Computed values

| compound | space group | system | method | remark | result |
|---|---|---|---|---|---|
| (010) Sr2MgBiSb surface | Cmc21 | outermost layer Sr, subsurface Sb | r²SCAN+rVV10 | - | theoretical band gap energy at the crystal face 1.14 eV |
| diamond cubic Si | Fd-3m | Bi on Si's site, in the growth that favours it most | r²SCAN with HSE06 band edges | further charges may be stable | defect formation energy ΔH_D,q (q = +1, E_F = E_V) 0.91 eV; defect formation energy ΔH_D,q (q = 0, E_F = E_V) 2.03 eV |
| beta-Ga2O3 | - | zirconium-nitrogen pair (Zr_Ga–N_O) | PBE0 | - | (2+/+) defect level above the top of the valence band 1.77 eV; (+/0) defect level above the top of the valence band 2.08 eV |
| Sr2MgTeO6 | C2/m | lithium at the magnesium position (Li_Mg) | r²SCAN with HSE06 band edges | - | photoluminescence linewidth at 300 K for recombination of a conduction-band electron with the defect in charge state 0 0.73 eV |
| (101) La2O2Te surface | I4/mmm | outermost layer La, subsurface O, from the bulk band edges | DFT-HSE06 | - | VBM depth below vacuum 3.04 eV |
| 3C-SiC | F-43m | manganese at the silicon position (Mn_Si) | DFT-HSE06 | - | luminescence band width at 300 K for capture of a hole by the defect with charge 0 0.40 eV |
| ordered Mg0.25Cd0.75Te | Amm2 | vacant cadmium site (Va_Cd), 2a site at x = 0, y = 0, z = 0.5, growth conditions giving the lowest defect formation energy | r²SCAN+rVV10 with HSE06 band edges | further charges may be stable | defect formation energy ΔH_D,q (q = +2, E_F = E_V) 1.61 eV; defect formation energy ΔH_D,q (q = 0, E_F = E_V) 2.05 eV; defect formation energy ΔH_D,q (q = -1, E_F = E_V) 2.40 eV; defect formation energy ΔH_D,q (q = -2, E_F = E_V) 3.22 eV |
| (10-1) C8H18Cu3N12O6S2 surface | P-1 | outermost layer N, subsurface CuHO | r²SCAN+rVV10 | - | energy of occupied surface states above the valence band maximum 0.13 eV; average surface stress (f_xx + f_yy)/2 (positive in tension) -0.1 N/m |
| Pu2NBr3 | C2/m | - | r²SCAN+rVV10 | - | shortest Pu–N bond length 2.28 Å; shortest Pu–Br bond length 2.96 Å |
| SiS2 | P21/c | interstitial sulfur (S_i), optimal growth conditions for forming the defect | r²SCAN+rVV10 with HSE06 band edges | - | defect formation energy ΔH_D,q (q = +2, E_F = E_V) 0.39 eV; defect formation energy ΔH_D,q (q = +1, E_F = E_V) 0.17 eV; defect formation energy ΔH_D,q (q = 0, E_F = E_V) 0.96 eV; defect formation energy ΔH_D,q (q = -2, E_F = E_V) 7.82 eV |
| (010) SrCu4S3 surface | Cmcm | outermost layer Sr, subsurface 2 S, from the bulk band edges | DFT-r2SCAN | - | VBM depth below vacuum 3.27 eV |
| Mg(AsF6)2 | P-1 | - | r²SCAN+rVV10 | - | monolayer thickness between outermost atomic centers 6.80 Å; interlayer d-spacing of the bulk 7.96 Å; min. interlayer contact length 2.84 Å |